Q: What does DFT-r2SCAN give for Ga3Al10Zn2P6As9 (space group Cm) (far pair)?
A: The lattice constant a is 13.10 Å, the lattice constant b is 11.78 Å, the lattice constant c is 9.719 Å and the shortest distance between the two Zn atoms is 5.429 Å.

Task: estimate the rev-vdW-DF2 result for a substitutional Br impurity at the Te site (site 3 of 5) in Bi<sub>2</sub>Sb<sub>2</sub>SeTe<sub>5</sub> (space group Cm) (site fraction 1/15).
Answer: lattice constant a 7.520 Å, lattice constant b 4.399 Å, lattice constant c 19.91 Å, mean distance from the doped site to its 3 nearest neighbours 3.130 Å and change in volume per atom -0.248 %

Q: What does DFT-PBEsol give for a (100)-oriented film of FePt<sub>8</sub> (approximately 8 Å thick, {110} in cubic notation)?
A: The lattice constant a is 3.883 Å, the lattice constant b is 8.260 Å, the mean distance to the nearest neighbour is 2.661 Å and the height between the outermost atoms is 6.713 Å.

Task: estimate the DFT-PBEsol result for a substitutional Be impurity at the Ni site in barium nickel trioxide (space group P6<sub>3</sub>mc) (site fraction 1/6).
Answer: lattice constant a 5.602 Å, lattice constant c 4.711 Å and change in volume per atom -1.336 %

Task: estimate the DFT-r2SCAN result for Cs<sub>4</sub>CuRbSb<sub>2</sub> (space group R-3m).
Answer: lattice constant a 6.453 Å, lattice constant c 29.43 Å, density 4.337 g/cm³, mean distance to the nearest neighbour 3.345 Å and shortest distance between two atoms 2.494 Å

Q: What does DFT-PBEsol give for a (100)-oriented film of Ba<sub>2</sub>F<sub>6</sub>Mg (ca. 8 Å thick, in the ordered crystal's own setting)?
A: The lattice constant a is 4.017 Å, the lattice constant b is 16.30 Å, the mean distance to the nearest neighbour is 2.194 Å and the height between the outermost atoms is 6.617 Å.

Task: estimate the DFT-PBEsol result for a substitutional Ca impurity at the Y site in AgCuLaY (space group F-43m) (site fraction 1/8).
Answer: lattice constant a 7.215 Å, mean distance from the doped site to its 8 nearest neighbours 3.216 Å and change in volume per atom 0.462 %

Q: What does r²SCAN+rVV10 give for a substitutional Fe impurity at the W site (site 2 of 2) in Mo<sub>2</sub>SSe<sub>7</sub>W<sub>2</sub> (space group P3m1) (site fraction 1/6)?
A: The lattice constant a is 3.294 Å, the lattice constant c is 26.01 Å, the mean distance from the doped site to its 6 nearest neighbours is 2.514 Å and the change in volume per atom is -0.086 %.